{"compound": "Y₈Ge₃TeSe₄", "space_group": "R3̄m", "method": "r²SCAN+rVV10", "total DOS at the Fermi energy calculated with SOC [per eV per atom]": 0.22}